Formula	Symmetry	System	Theory	Heat of formation [eV per atom]
TiSn$_{2}$O$_{6}$	P4$_{2}$/mnm, no. 136	-	r²SCAN	-2.32
Y$_{36}$Ir$_{12}$O$_{11}$	P2/m, no. 10	no spin	r²SCAN	-1.61
Ba$_{24}$Pt$_{3}$ZrTi$_{20}$O$_{72}$	P3m1, no. 156	-	r²SCAN	-3.21
SrMg$_{7}$Ni$_{16}$O$_{32}$	I$\bar{4}$2m, no. 121	-	r²SCAN+U	-1.54
CaB$_{2}$C$_{6}$	Fmm2, no. 42	-	r²SCAN+rVV10	-0.20
Zr8N	P-3m1	no spin	r²SCAN	-0.45
Cs$_{3}$PrO$_{3}$	C2/m, no. 12	-	r²SCAN0	-1.94
Sr24CrHf5O36	P-3	-	r²SCAN0	-3.15
Ti2CAs	P63/mmc	-	r²SCAN	-1.01
Rh26Pd39C	R-3	no spin	r²SCAN	0.04
La$_{3}$Zn$_{4}$Si$_{4}$	Immm, no. 71	-	r²SCAN+rVV10	-0.66
Y$_{7}$Cu$_{2}$Te$_{2}$	Imm2, no. 44	-	r²SCAN	-0.67
DyPt4P3	P4/mmm	-	r²SCAN	-0.68
BiSc$_{3}$Te$_{2}$	Immm, no. 71	-	r²SCAN	-1.14
schafarzikite-type NiSb$_{2}$O$_{4}$	-	-	r²SCAN+U	-1.45
Tl$_{5}$Re$_{6}$Se$_{8}$Cl$_{7}$	R3c, no. 161	-	r²SCAN+rVV10	-0.84
Sc17Mo3TcO36	P1	-	r²SCAN	-3.38
Cu$_{12}$Ga$_{3}$Ge	Pmm2, no. 25	-	r²SCAN	-0.07
SrCu$_{2}$Al$_{3}$	Cmcm, no. 63	-	r²SCAN	-0.34
K$_{2}$B$_{4}$O$_{5}$(OH)$_{4}$·H$_{2}$O	P$\bar{1}$, no. 2	-	r²SCAN	-1.96
NaAlI4	Pnma	-	r²SCAN+rVV10	-1.01
TiPtZn$_{2}$	F$\bar{4}$3m, no. 216	-	r²SCAN	-0.60
HfGeSe	P4/nmm, no. 129	-	r²SCAN	-1.04
SrCd4Sn2	P42/mnm	-	r²SCAN	-0.23